r2SCAN meta-GGA gives Pb on the Mg site in MgZnO2 in Pmc21 (atomically ordered alloy) a d_min(Pb–O), q = +2 of 2.06 Å, an off-center distance of the Pb dopant, charge state +2 of 0.07 Å, a d_min(Pb–O), q = 0 of 2.28 Å and an off-center distance of the Pb dopant, charge state 0 of 0.17 Å.